Task: estimate the rVV10 result for C10H10Cl6IN2P (C2/m).
Answer: electron effective mass 0.95 m_0

Q: What does GGA-PBEsol give for monoclinic Ag2As2AuK3 (P21/m, #11)?
A: The electron effective mass is 0.22 m_0.

Q: What does r²SCAN give for Rb2PtC6N6 (P-31m)?
A: The electron effective mass is 4.65 m_0.

Q: What does r²SCAN give for Sr3TiSnO7 (I4mm)?
A: The electron effective mass is 0.70 m_0.

Q: What does HLE17 give for HgAlSbSe (R3m)?
A: The electron effective mass is 0.07 m_0.

Task: estimate the r2SCAN+rVV10 result for trigonal Bi2GeS7Sb2 (P-3m1, #164).
Answer: electron effective mass 0.25 m_0

Q: What does rVV10 give for monoclinic C6H2Br4 (P21/c, #14) (remark: doubtful)?
A: The electron effective mass is 1.54 m_0.

Task: estimate the r2SCAN+rVV10 result for triclinic Br2PdS6 (P-1, #2) (-0.5% strain applied along the [001] axis) (remark: doubtful).
Answer: electron effective mass 1.23 m_0

Task: estimate the rVV10 result for C10H22Cl4Se2Sn (C2/c) (at 1 GPa) (remark: doubtful).
Answer: electron effective mass 3.70 m_0

Task: estimate the DFT-LDA result for hexagonal BI3 (P63/m, #176) (4 GPa).
Answer: electron effective mass 0.69 m_0

Q: What does r²SCAN give for cubic perovskite KO3Ta ((110)-plane biaxial strain: +1%, cell clamped out of plane)?
A: The electron effective mass is 0.42 m_0.
When unstrained KO3Ta (perovskite, Pm-3m) is measured, the electron mass is 0.69 m_e.

Q: What does optB86b-vdW give for delafossite CuInO2 (R-3m, #166) (+4.5% shear, axes [1-100] and [11-20])?
A: The electron effective mass is 0.49 m_0.

Q: What does PBEsol+D3(BJ) give for monoclinic C3H8ClNO4 (P21/c, #14) (2 GPa)?
A: The electron effective mass is 1.25 m_0.

Q: What does HSE give for Y2SnTe4 (Cm) (at 2 GPa)?
A: The electron effective mass is 0.33 m_0.

Q: What does r²SCAN give for monoclinic ordered Ba0.5Sr0.5ZrAs2O8 (C2/m, #12) (+1.2% shear, axes [010] and [001]) (remark: doubtful: the differences between the cells may be largely numerical noise or rounding)?
A: The electron effective mass is 0.98 m_0.

Task: estimate the TM result for monoclinic Pt2Se6Zr (C2/m, #12) ((001)-plane biaxial strain: +2.4%, cell clamped out of plane).
Answer: electron effective mass 0.71 m_0